Simulation summary

zinc telluride ZnTe in P6422, no. 181 by HSEsol → E_form -0.4 eV per atom; vs observed: ZnTe (F-43m): formation enthalpy -30 kcal/mol (298 K)
Cu2Mg2O5 in P-1 by r2SCAN+rVV10 → E_form -1.6 eV per atom